DFT results

[DFT-LDA] Sn3S2Se4 (space group C2/m), C2/m configuration, 33% heteroatomic pairs (remark: doubtful: it includes the strain energy of another functional's geometry): configurational energy relative to the ordered C2/m structure containing 56% unlike pairs = -1.098 meV per atom